Computed values

We ran GW (G0W0 from PBE) on IrMgTlZr [F-43m] (constrained to the MgZrIrAl lattice) and found that its calculated direct band gap is 1.471 eV. We ran SevenNet-0 (machine-learned potential) on CaGeIn₄O₈ [R3m] and found that its polycrystalline shear modulus in the Voigt-Reuss-Hill approximation is 26.19 GPa, its aggregate Young's modulus Y (VRH) is 71.76 GPa, its elastic stiffness constant C11 is 166.4 GPa, its elastic stiffness constant C12 is 95.12 GPa, its elastic stiffness constant C13 is 62.25 GPa and its elastic stiffness constant C33 is 100.7 GPa.